First-principles data

Pb4Si4Ge3C5 in Imm2 / PET-MAD-S 1.6 (machine-learned potential) / Voigt–Reuss–Hill shear modulus: 35.16 GPa / VRH-averaged elastic modulus E: 91.04 GPa / highest zone-center phonon frequency of the computed cell: 747.0 1/cm / isotropic Poisson ratio (VRH): 0.294 / polycrystalline longitudinal sound velocity: 4.252 km/s / isotropic aggregate V_S: 2.295 km/s
Gd3Ag3SiGe2 in P-6 / SevenNet-0 (machine-learned potential) / Voigt–Reuss–Hill shear modulus: 29.63 GPa / VRH-averaged elastic modulus E: 79.33 GPa / highest zone-center phonon frequency of the computed cell: 235.1 1/cm / ΔH_mix relative to GdAgSi (P-62m) and GdAgGe (P-62m): 2.230 meV per atom / isotropic Poisson ratio (VRH): 0.339 / polycrystalline longitudinal sound velocity: 3.803 km/s
Hf3TiZr4O4 in P3m1, no. 156 / MACE-MPA-0 (machine-learned potential) / Voigt–Reuss–Hill shear modulus: 73.39 GPa / VRH-averaged elastic modulus E: 194.2 GPa / C11: 290.4 GPa / C12: 134.3 GPa / C13: 130.5 GPa / C33: 272.6 GPa
NaLiSeO4 in I-4, no. 82 / GGA-PBEsol / Voigt–Reuss–Hill shear modulus: 9.98 GPa / VRH-averaged elastic modulus E: 27.16 GPa / C11: 49.78 GPa / C12: 28.15 GPa / C13: 27.32 GPa
MgLaYAl in F-43m / MACE-MPA-0 (machine-learned potential) / Voigt–Reuss–Hill shear modulus: 30.44 GPa / VRH-averaged elastic modulus E: 75.80 GPa / C11: 71.36 GPa / C12: 38.64 GPa / C44: 46.08 GPa / isotropic Poisson ratio (VRH): 0.245
Ag2CdSnS2Se2 in Fmm2, no. 42 / GGA-PBEsol / Voigt–Reuss–Hill shear modulus: 14.51 GPa / VRH-averaged elastic modulus E: 40.15 GPa / isotropic Poisson ratio (VRH): 0.383
MgHgZn4Te6 in P3m1, no. 156 / GGA-PBEsol / Voigt–Reuss–Hill shear modulus: 18.40 GPa / VRH-averaged elastic modulus E: 48.62 GPa / C11: 70.68 GPa / C12: 34.09 GPa
Ti5Ni4Pd2Al in Imm2, no. 44 / EAM (force field) / Voigt–Reuss–Hill shear modulus: 32.12 GPa / VRH-averaged elastic modulus E: 88.46 GPa / highest zone-center phonon frequency of the computed cell: 283.8 1/cm / ΔH_mix relative to Ti5Ni6Al (Immm) and Ti5Pd6Al (Immm): 23.16 meV per atom / isotropic Poisson ratio (VRH): 0.377 / polycrystalline longitudinal sound velocity: 4.968 km/s